Simulation summary

BaOPbSr₂ (P4/mmm) / PBE+D3(BJ) / volume: 30 Å³ per atom
GeN₄Si₂ (P2₁/m) / PET-MAD-S 1.6+D3(BJ) (machine-learned potential) / volume: 11 Å³ per atom
CuSnF6 (P-1), Pb substituting for Sn, 1 in 4 / HSE06 hybrid DFT (remark: doubtful) / theoretical widest gap near the Fermi level: 3.023 eV
AgAl₃Cu (P3m1) / r2SCAN meta-GGA / volume: 16 Å³ per atom